* 4H-SiC, interstitial platinum, 4H polytype, charge -1, spin 1/2, about C1 symmetry, nucleus: C with 4 Si at 1.85 to 1.89 Å, 1.85 Å from the atom with the most spin: r2SCAN on HSE06 geometries ∫(ρ↑ − ρ↓) dV over the atom's Voronoi cell 0.045 electrons
* monoclinic HfO2 (P21/c), Si on Hf's site next to W on Hf's site, charge -2, spin 1, about C1 symmetry, nucleus: Hf with 7 O at 2.07 to 2.22 Å, 3.16 Å from the atom with the most spin: DFT-HSE06 (remark: may be spin-contaminated) ∫(ρ↑ − ρ↓) dV over the atom's Voronoi cell 0.001 electrons, atomic s spin population ρ<sub>s</sub> (PAW sphere) 0.001 electrons, d-projected spin magnetization within the atom's PAW sphere -0.001 electrons